First-principles data

the reaction CH3CH2OH* → CH3CH2O* + H* on Rh(111) precovered with 1.9 acac per nm², 1.57 nm² cell, acac: acetylacetonate; RPBE//rev-vdW-DF2 (remark: the barrier may be too high, as the path starts above the reactants' lowest state; the clean surface's cell may differ in width); energy of the transition state less that on the clean surface, both relative to the gas 0.37 eV
diamond(111), with one H on each top C atom, etch step (*C)3CH + HCl(g) → (*C)3CCl + H2(g) (HCl replacing H), 0.88 nm² cell; HSE06-D3(BJ)//r2SCAN+rVV10 with a ωB97M-V cluster correction (remark: r2SCAN+rVV10 missed its lab check on barriers; the saddle may be that of another motion); activation barrier (from the adsorbed state) 3.23 eV; transition-state energy (relative to the separated reactants) 3.09 eV; reverse barrier (from the adsorbed products) 2.50 eV; overall barrier (largest rise from any state to a later one, desorption included) 3.23 eV
a-InGaZnO (In:Ga:Zn = 1:4:1), O atom (bonded to 3 Ga; 3.00 Å from the defect) at an O vacancy (charge +2; the missing O was bonded to 2 In and 1 Ga; nearest metals In at 2.3 Å, Ga at 2.7 Å, In at 2.8 Å, Ga at 3.1 Å and Ga at 3.3 Å); DFT (r2SCAN) (remark: not checked against measurements; a learned potential made the glass; without the cell's charged background, about 0.2 eV higher per unit of positive charge; with the core hole its sign may differ); initial-state O 1s binding-energy shift (relative to its element's mean in the defect-free film) 0.47 eV; initial-state O 1s binding-energy shift (relative to the same atom without the defect) 0.12 eV
gallium nitride (P63mc), O_N at an a-type edge threading dislocation, Burgers vector 1/3⟨11-20⟩, line along [0001], glide plane (1-100), core structure: 8 ring, one defect per 10.4 Å of line; dielectric-dependent r2SCAN hybrid on r2SCAN geometries (remark: the same calculation in r2SCAN missed its lab check in Si; the clean core has a lower form, which was corrected for); binding energy to the dislocation (positive if they attract, charge +1) 1.19 eV
AlOs (Pm-3m), freestanding [110]-oriented nanowire, 0.45 nm in diameter,, 5 atoms per repeat, as Al3Os2, 300 K, current along the wire; RPBE on rescaled r2SCAN geometries (remark: not checked against measurements; partly reconstructed from the ideal cut); ballistic conductance (Fermi level shifted by -0.2 eV) 1.99 G₀; ballistic conductance (Fermi level shifted by -0.1 eV) 2.16 G₀; ballistic conductance (Fermi level shifted by +0.1 eV) 2.50 G₀; ballistic conductance (Fermi level shifted by +0.2 eV) 2.45 G₀
HfO2(-111) (monoclinic, hydroxylated, 2.3 terminal OH nm⁻² + 2.3 bridging OH nm⁻²), Se atom (bonded to 2 H, and to Hf of the surface) of intact adsorbed H2Se, coverage 0.76 per nm²; PBEsol ΔSCF on r2SCAN+rVV10 geometries (remark: its lab check passed, but had no case like this; its calibration, in a metal, may not carry over; at best metastable, as a reacted form is lower); core-level Se 3d5/2 binding energy (from the vacuum level of the adsorbate-free surface, calibrated to one measured line) 61.22 eV
Bi3SbTe6 (R-3m), interstitial As atom (As_i), an ordered alloy; hybrid DFT (HSE06); distance from the As atom to its nearest neighbour, Te (charge +3) 2.86 Å; distance from the As atom to its nearest neighbour, Te (charge +1) 2.61 Å; distance from the As atom to its nearest neighbour, Te (charge -1) 2.53 Å
a-InGaZnO (In:Ga:Zn = 4:2:3), O atom (bonded to 2 In, 1 Ga and 1 Zn; 3.54 Å from the defect) at interstitial H (charge +1; as a hydroxyl; nearest metals In at 2.6 Å, In at 2.7 Å, In at 2.8 Å, In at 2.9 Å and Ga at 3.1 Å); DFT (r2SCAN) (remark: not checked against measurements; a learned potential made the glass; without the cell's charged background, about 0.2 eV higher per unit of positive charge; with the core hole its sign may differ); initial-state O 1s binding-energy shift (relative to its element's mean in the defect-free film) 0.33 eV; initial-state O 1s binding-energy shift (relative to the same atom without the defect) 0.14 eV
a-InGaZnO (In:Ga:Zn = 2:1:3), O atom (neighbours Zn at 1.90 Å (which has 2 O), Zn at 1.96 Å (4 O), Zn at 2.03 Å (5 O), Zn at 2.08 Å (4 O); 2.83 Å from the defect) at an O vacancy (charge 0; the missing O was bonded to 1 In and 2 Zn; nearest metals Zn at 1.2 Å, In at 1.8 Å, Zn at 2.5 Å, Zn at 3.3 Å and Zn at 3.3 Å); r2SCAN ΔSCF (remark: not checked against measurements; a learned potential made the glass); core-level O 1s binding-energy shift (relative to its element's mean in the defect-free film) 0.18 eV
AlN(10-10), with one OH on each top Al and one H on each top N, Ti atom (bonded to 4 Cl, and to 2 O of the surface) of intact adsorbed TiCl4, coverage 1.08 per nm²; HSE06 ΔSCF on r2SCAN+rVV10 geometries (remark: its lab check passed, but had no case like this; the surface is metastable, as it has a lower form; its calibration, in a metal, may not carry over; less sure, as electrons probably drifted into a level that the hole pulls down; less sure for a transition metal in a compound); core-level Ti 2p3/2 binding energy (from the vacuum level of the adsorbate-free surface, calibrated to one measured line) 463.22 eV
β-Si3N4(0001) with 6.0 F and 6.0 NH per nm², band of the N-H stretch of weakly hydrogen-bonded NH bonded to two Si (9 modes per cell), 1.5 nm² cell; r2SCAN+rVV10 (remark: such values missed their lab check in r2SCAN+rVV10); harmonic wavenumber (intensity-weighted mean) 3532 cm-1; harmonic wavenumber with D in place of H 2581 cm-1
reaction Pt(MeCp)* + O* → Pt(cyclo[C(CH2)CHCHCHCH])* + OH* on Pt(111); rev-vdW-DF2 (remark: this method puts whole depositions too far uphill; an adsorbate's ring lies on the surface, and has nearly left its metal); reaction energy (each species adsorbed separately) -0.03 eV
the gas-phase ligand exchange Ni(acac)2 + Al(CH3)3 → Ni(acac)(CH3) + Al(acac)(CH3)2, acac: acetylacetonate; transition-state theory with Eckart tunneling on PW6B95-D3(BJ)//ωB97X-D3(BJ) (remark: not checked against measurements; a ground state's spin is unsure; overstated, as the saddle lies below the reactants); log10 of the rate constant in cm³ molecule⁻¹ s⁻¹ (100 °C, high-pressure limit) -10.2; log10 of the rate constant in cm³ molecule⁻¹ s⁻¹ (200 °C, high-pressure limit) -11.5; log10 of the rate constant in cm³ molecule⁻¹ s⁻¹ (300 °C, high-pressure limit) -12.3; log10 of the rate constant in cm³ molecule⁻¹ s⁻¹ (400 °C, high-pressure limit) -12.9
Ni2Si (Pnma), Ge on Ni's site, the lowest of the inequivalent sites; PBEsol on r2SCAN geometries (remark: not checked against measurements); solution energy (against bulk Ge and bulk Ni) 2.36 eV
the gas-phase dissociation Mo(C2Me2)(CO)5 → Mo(CO)5 + MeC≡CMe, C2Me2: 2-butyne; PBE0-D3(BJ)//ωB97X-D3(BJ) (remark: not checked against measurements); bond dissociation energy at 0 K 1.10 eV
gallium arsenide, complex of an interstitial H atom and an As antisite on the Ga site (H_i–As_Ga), charge 0, spin 1/2, about C3v symmetry, nucleus: Ga with 4 As at 2.44 to 2.46 Å and 1 H at 2.62 Å, 2.46 Å from the atom with the most spin, mean of 3 alike; PBEsol on HSE06 geometries (remark: this charge is never the stable one); net spin on the atom (in its Voronoi cell) 0.005 electrons
hydroxylated α-cristobalite SiO2(101) (single silanols, 4.9 OH/nm²), O atom (in C3H8O3V; bonded to C and V) of the adsorbed product of the step O-VO(OiPr)2* + H2O → O-VO(OH)(OiPr)* + iPrOH (earlier: VO(OiPr)3 binds at O-H and loses OiPr as iPrOH), coverage 0.61 per nm²; PBEsol ΔSCF on r2SCAN+rVV10 geometries (remark: its lab check passed, but had no case like this; the product may have lower forms); core-level O 1s binding energy (from the vacuum level of the adsorbate-free surface, calibrated to one measured line) 537.58 eV; core-level O 1s binding-energy shift (relative to the substrate's own line) -0.36 eV
a single Bi adatom on bare NiAl(110); r2SCAN+rVV10 (remark: this method missed its lab check on barriers); hopping diffusion barrier in the easiest direction 0.472 eV; hopping diffusion barrier in the second easiest direction 0.567 eV
perovskite phase of RbNbO3, stress-free, space group Amm2; r2SCAN+rVV10 (remark: not checked against measurements; the perovskite cell is probably only metastable; one mode may be slightly unstable); effective coordination number of Nb 4.7; largest displacement of Nb from its ideal site 0.24 Å; largest displacement of O from its ideal site 0.05 Å
gallium zinc oxide (amorphous, 1 Ga per 2 Zn), O atom (bonded to 1 Ga and 2 Zn; 3.49 Å from the defect) at an O vacancy holding two H (charge 0; as two H on metals; the missing O was bonded to 1 Ga and 3 Zn; nearest metals Ga at 1.8 Å, Zn at 2.1 Å, Zn at 2.2 Å, Zn at 3.1 Å and Zn at 3.2 Å); HSE06 on r2SCAN geometries (remark: such values missed their lab check; a learned potential made the glass; includes a lasting rearrangement of the glass); quadrupole coupling C_Q of ¹⁷O 4.18 MHz
reaction Ru(Me-amd)2(CO)2* → Ru(Me-amd)2(CO)* + CO* on Ru(0001) precovered with 1.3 Me-amd per nm², 1.59 nm² cell, Me-amd: N,N'-dimethylacetamidinate; r2SCAN+rVV10//rev-vdW-DF2 (remark: the same calculation in rev-vdW-DF2 missed its lab check on clean surfaces' barriers; the search may have missed a lower arrangement of the layer; the clean surface was searched harder than the layer); energy of the transition state less that on the clean surface, both relative to the gas 0.47 eV
gaseous CH3CHF, name: 1-fluoroethyl radical; binary-encounter-Bethe (BEB) theory on G0W0 levels//ωB97X-D3(BJ) (remark: not checked against measurements); electron energy at the peak of the ionization cross section 88 eV
MnCl2 surface with (10-14) orientation, reaction Mn(HCOO)* + Cl* + HCOOH(g) → Mn(HCOO)2* + HCl(g) at a top Mn atom (originally bonded to 5 Cl), 1.58 nm² cell; HSE06-D3(BJ)//r2SCAN+rVV10 (remark: not checked against measurements); reaction energy of the ligand's uptake 0.23 eV
forward step Co(CH3CH(CH3)NC(CH2)NCH(CH3)CH3)* → Co* + CH3CH(CH3)NC(CH2)NCH(CH3)CH3* on the mixed Co/Si-terminated CoSi2(110) surface; rev-vdW-DF2 (remark: this method missed its lab check; the saddle has no imaginary mode on a rigid slab; the barrier may be too low, as DFT didn't follow the whole path); activation barrier from the adsorbed reactant 0.87 eV